[HSE] HgW2Re4Se8 (space group P-1): calculated minimum direct band gap = 1.32 eV, D_calc = 10.02 g/cm3